Simulation summary

Compound, Functional, Distance to the nearest C atom (at its lowest site) [Å], Height above the clean surface's outermost atom (at its lowest site) [Å], Bader charge (at its lowest site) [e], Magnitude of its Hirshfeld spin moment (at its lowest site) [μB]
lone sulfur adatom on the graphene surface, r2SCAN+rVV10, 1.91, 2.18, -0.11, 0.00